DFT results

When K4NaPu3O12 in C2/m is calculated with r²SCAN+U, the 3p orbital population per K atom (occupied states) is 6.0, the DOS-weighted average of E − E_VBM over occupied K 3p states is -12.39 eV, the 6d orbital population per Pu atom (occupied states) is 1.6, the DOS-weighted average of E − E_VBM over occupied Pu 6d states is -3.77 eV, the 5f orbital population per Pu atom (occupied states) is 4.7 and the DOS-weighted average of E − E_VBM over occupied Pu 5f states is -2.28 eV.

We ran r2SCAN on Ca3Zn8Al3 in Immm and found that its reflectance (λ = 450 nm) is 68 %, its reflectance (λ = 550 nm) is 68 %, its reflectance (λ = 633 nm) is 69 % and its reflectance (λ = 650 nm) is 69 %.

We ran r2SCAN on 6H-perovskite Ba3InIr2O9 and found that its average Bader volume of Ba is 22.1 Å3, its average Bader volume of In is 10.6 Å3, its average Bader volume of Ir is 11.2 Å3 and its average Bader volume of O is 12.4 Å3.

We ran HSE06 on Na2Mn2TiS6 in C2/m and found that its theoretical lowest direct bandgap is 1.48 eV.